Formula & Symmetry & Theory & Result & expt. \\
\hline
purple plague (AuAl$_2$) & Fm-3m & PBEsol & PBEsol orientation-averaged coefficient of linear thermal expansion α at 300 K in the full quasiharmonic approximation 11.1 ppm/°C; fraction of the positive thermal expansion canceled by negative-Grüneisen modes at 300 K (PBEsol) 0.0 %; mismatch of mean α$_L$(300 K) with 21 × 10⁻⁶ K⁻¹ (DFT-PBEsol) 10.5 ppm/°C & - \\
BaSi$_2$ & P6$_3$/mmc & PBEsol & PBEsol orientation-averaged coefficient of linear thermal expansion α at 300 K in the full quasiharmonic approximation 12.1 ppm/°C; fraction of the positive thermal expansion canceled by negative-Grüneisen modes at 300 K (PBEsol) 0.0 % & BaSi2 (Pnma): linear thermal expansion coefficient 8.2 10⁻⁶/K (293 to 923 K) \\
ordered Ga$_{0.2}$Al$_{0.8}$ & Cmcm & PBEsol, fully quasi-harmonic & PBEsol orientation-averaged coefficient of linear thermal expansion α at 300 K in the full quasiharmonic approximation 27.0 ppm/°C & - \\
LaTcSi$_3$ & I4mm & PBEsol & PBEsol orientation-averaged coefficient of linear thermal expansion α at 300 K in the full quasiharmonic approximation 8.9 ppm/°C; fraction of the positive thermal expansion canceled by negative-Grüneisen modes at 300 K (PBEsol) 0.0 % & - \\